N at the fcc Cu Σ5 (210)[001] symmetric tilt GB, A = 0.86 nm² per solute; PBEsol (remark: only its sign in r2SCAN was checked against measurements); Rice-Wang change in the work of separation per solute atom (negative if embrittling) (solute left where the cleavage finds it): -0.45 eV
interstitial C at the coincidence interface of Si-terminated CoSi2(111) with β-Si3N4(0001), Γ = 1/0.49 atoms/nm², 4:1 interface supercell, twisted by 0°, Si3N4 lattice strained -1.2% and -1.2%; PBEsol (remark: the same calculation in r2SCAN missed its lab check; an idealized interface, with no sites tried inside the Si3N4; the fracture surfaces are metastable); Rice-Wang change in the work of separation per solute atom (negative if embrittling) (solute on the CoSi2 fracture surface): 0.22 eV
Nb at the coincidence interface of Mo(110) with N-terminated wurtzite AlN(000-1), one solute atom per 0.84 nm², matched at 6:5 surface cells, rotated by 19.5°, AlN strained by 1.4% and -0.6%; RPBE (remark: the same calculation in r2SCAN missed its lab check; an idealized interface, with no sites tried inside the AlN); Rice-Wang change in the work of separation per solute atom (negative if embrittling) (solute on the Mo fracture surface): 0.23 eV
S substituting for Al at the Σ5 (310)[001] symmetric tilt grain boundary in CsCl-type NiAl, one solute atom per 0.78 nm²; PBEsol (remark: not checked against measurements; a lower, rearranged form isn't counted); Rice-Wang change in the work of separation per solute atom (negative if embrittling) (solute left where the cleavage finds it): -0.86 eV
Cu at the coincidence interface of Mo(110) with bcc Ta(110), one solute atom per 0.63 nm², matched at 9:8 surface cells, rotated by 19.5°, Ta strained by 1.1% and 1.1%; r2SCAN (remark: this method missed its lab check; an idealized interface, with no sites tried inside the Ta; an atom of the conductor has entered the other material); Rice-Wang change in the work of separation per solute atom (negative if embrittling) (solute on the Ta fracture surface): -1.37 eV; change in the work of separation per area (solute on the Ta fracture surface): -0.35 J/m²
interstitial B at the Σ3 (111)[1-10] symmetric tilt grain boundary in fluorite NiSi2, A = 0.88 nm² per solute; RPBE (remark: not checked against measurements); Rice-Wang change in the work of separation per solute atom (negative if embrittling) (solute at its most stable site on either fracture surface): 1.17 eV
Mo-doped Σ13 (31-40)[0001] symmetric tilt grain boundary in hcp Ru, A = 0.83 nm² per solute; PBEsol (remark: only its sign in r2SCAN was checked against measurements); Rice-Wang change in the work of separation per solute atom (negative if embrittling) (solute at its most stable site on either fracture surface): 0.07 eV
Al at the coherent Cu(111)/bilayer h-BN interface, Γ = 1/0.66 atoms/nm², 1:1 interface supercell, twisted by 0°, BN lattice strained 0.7% and 0.7%; r2SCAN+rVV10 (remark: the same calculation in r2SCAN missed its lab check; an idealized interface, with no sites tried inside the BN; may not be fully relaxed); Rice-Wang change in the work of separation per solute atom (negative if embrittling) (solute on the Cu fracture surface): -0.13 eV; change in the work of separation per area (solute on the Cu fracture surface): -0.03 J/m²
Mo at the coincidence interface between Ru(0001) and bcc Ta(110), 0.76 nm² of interface per solute atom, supercell with 6:5 surface cells, rotation angle 19.5°, in-plane strains in Ta of 0.2% and -1.8%; r2SCAN (remark: this method missed its lab check; an idealized interface, with no sites tried inside the Ta; the conductor would break within itself first); Rice-Wang change in the work of separation per solute atom (negative if embrittling) (solute on the Ta fracture surface): 1.49 eV; change in the work of separation per area (solute on the Ta fracture surface): 0.31 J/m²
interfacial W in the Mo(110)/N-TaN(0001) coincidence interface (N-terminated TaN, WC structure type), Γ = 1/1.05 atoms/nm², 15:14 interface supercell, twisted by 0.4°, TaN lattice strained 1.4% and -0.7%; RPBE (remark: the same calculation in r2SCAN missed its lab check; an idealized interface, with no sites tried inside the TaN; the fracture surfaces are metastable); Rice-Wang change in the work of separation per solute atom (negative if embrittling) (solute on the TaN fracture surface): -0.40 eV
interstitial C at the coincidence interface of Si-terminated CoSi2(111) with two sheets of graphene, one solute atom per 1.10 nm², matched at 3:7 surface cells, rotated by 10.9°, graphene strained by 0.1% and 0.1%; RPBE+D4 (remark: the same calculation in r2SCAN missed its lab check; an idealized interface, with no sites tried inside the graphene); Rice-Wang change in the work of separation per solute atom (negative if embrittling) (solute on the graphene fracture surface): 4.69 eV
interstitial O at the coincidence interface of NiAl(110) with O-terminated α-quartz SiO2(0001), Γ = 1/1.74 atoms/nm², 15:8 interface supercell, twisted by 30°, SiO2 lattice strained 2.9% and 0.8%; PBEsol (remark: the same calculation in r2SCAN missed its lab check; an idealized interface, with no sites tried inside the SiO2; the partner has distorted; the fracture surfaces are metastable; the conductor would break within itself first; the bare oxygen-rich face may have a lower form); Rice-Wang change in the work of separation per solute atom (negative if embrittling) (solute on the NiAl fracture surface): -0.96 eV
Si impurity at the Sigma 3 (111) symmetric tilt boundary about [1-10] in bcc W, A = 0.70 nm² per solute; RPBE (remark: only its sign in r2SCAN was checked against measurements); Rice-Wang change in the work of separation per solute atom (negative if embrittling) (solute left where the cleavage finds it): -0.51 eV
N at the coincidence interface of Mo(110) with N-terminated TiN(111), Γ = 1/0.98 atoms/nm², 14:13 interface supercell, twisted by 0.8°, TiN lattice strained 0.2% and -2.7%; PBEsol (remark: the same calculation in r2SCAN missed its lab check; an idealized interface, with no sites tried inside the TiN; the fracture surfaces are metastable); Rice-Wang change in the work of separation per solute atom (negative if embrittling) (solute on the TiN fracture surface): 1.21 eV
NiSi (MnP-type), (011) twin boundary, P on Ni site, A = 0.66 nm² per solute; PBEsol (remark: not checked against measurements); Rice-Wang change in the work of separation per solute atom (negative if embrittling) (solute at its most stable site on either fracture surface): -1.80 eV
Cu at the coincidence interface of Ru(0001) with TiN(001), one solute atom per 1.01 nm², matched at 16:11 surface cells, rotated by 4.3°, TiN strained by 3.1% and -0.2%; r2SCAN (remark: this method missed its lab check; an idealized interface, with no sites tried inside the TiN; may not be fully relaxed); Rice-Wang change in the work of separation per solute atom (negative if embrittling) (solute on the TiN fracture surface): 2.50 eV; change in the work of separation per area (solute on the TiN fracture surface): 0.40 J/m²
Ti at the Σ11 (332)[1-10] symmetric tilt grain boundary in bcc Mo, one solute atom per 0.93 nm²; PBEsol (remark: only its sign in r2SCAN was checked against measurements); Rice-Wang change in the work of separation per solute atom (negative if embrittling) (solute left where the cleavage finds it): -0.12 eV
fcc Ir Σ9 (221)[1-10] symmetrical tilt grain boundary with N impurity, A = 0.89 nm² per solute; r2SCAN (remark: only its sign was checked against measurements); Rice-Wang change in the work of separation per solute atom (negative if embrittling) (solute left where the cleavage finds it): -2.02 eV; change in the work of separation per area (solute left where the cleavage finds it): -0.36 J/m²
chlorine atom replacing rhodium at the Σ3 [1-10](111) symmetric tilt grain boundary in RhAl of CsCl type, A = 0.61 nm² per solute; PBEsol (remark: not checked against measurements; a lower, rearranged form isn't counted; the fracture surfaces are metastable); Rice-Wang change in the work of separation per solute atom (negative if embrittling) (solute at its most stable site on either fracture surface): -3.58 eV
Pd at the coincidence interface between Cu(111) and bcc Ta(110), 0.78 nm² of interface per solute atom, supercell with 14:10 surface cells, rotation angle 10.2°, in-plane strains in Ta of 3.1% and -2.7%; RPBE (remark: the same calculation in r2SCAN missed its lab check; an idealized interface, with no sites tried inside the Ta; the conductor would break within itself first); Rice-Wang change in the work of separation per solute atom (negative if embrittling) (solute on the Ta fracture surface): -0.50 eV
F interstitial located at the Sigma 5 (310)[001] symmetric tilt boundary in fluorite CoSi2, A = 0.89 nm² per solute; PBEsol (remark: not checked against measurements; the fracture surfaces are metastable); Rice-Wang change in the work of separation per solute atom (negative if embrittling) (solute at its most stable site on either fracture surface): -2.25 eV
Sb substituting for Si at the coincidence interface of B20 CoSi(001) with Ta-terminated WC-type TaN(0001), one solute atom per 1.54 nm², matched at 8:21 surface cells, rotated by 0°, TaN strained by -0.5% and -1.5%; RPBE (remark: the same calculation in r2SCAN missed its lab check; an idealized interface, with no sites tried inside the TaN; the interface was relaxed in a higher electronic state; the host has moments that may be an artifact; the conductor would break within itself first); Rice-Wang change in the work of separation per solute atom (negative if embrittling) (solute on the CoSi fracture surface): -1.70 eV
H at the coincidence heterointerface formed by Ta-terminated trigonal Ta2N(0001) and Cu(111), Γ = 1/0.72 atoms/nm², 13:9 interface supercell, twisted by 13.9°, Ta2N lattice strained -1.2% and -1.2%; RPBE (remark: the same calculation in r2SCAN missed its lab check; an idealized interface, with no sites tried inside the Ta2N; the conductor would break within itself first); Rice-Wang change in the work of separation per solute atom (negative if embrittling) (solute on the Ta2N fracture surface): -0.98 eV
Cl substituting for Ni at the coincidence interface of NiAl(110) with bcc Ta(110), 0.70 nm² of interface per solute atom, supercell with 2:3 surface cells, rotation angle 0°, in-plane strains in Ta of 0.1% and 0.1%; PBEsol (remark: the same calculation in r2SCAN missed its lab check; an idealized interface, with no sites tried inside the Ta; the conductor would break within itself first); Rice-Wang change in the work of separation per solute atom (negative if embrittling) (solute on the Ta fracture surface): -3.68 eV